SevenNet-0 (machine-learned potential) gives the (11-20) surface of InCuGa2O4 in P-6m2 (4.5 Å film) a surface energy per unit area of 0.75 J m⁻².